Formula, Symmetry, System, Theory, Volume [Å³/atom]
HgGaAlS3Se, "P1, #1", ε_biax = -1% in the (010) plane, LDA, 21.9
LiAlS2, P-4m2, -, TM, 19.1
SrAg2Se2, "P-3m1, #164", -, BLYP, 27.2
YPt2Pd, "P4/mmm, #123", -, AM05, 16.7
Ba4La2AlInO2, "I4/mmm, #139", -, PBEsol, 28.9
SnS2, P21, -, HSE06, 30.8
Li5Pd, "P-62m, #189", -, revTPSS, 15.9
Ca2Ag3AuIn2, "P-4m2, #115", -, HSE06, 21.9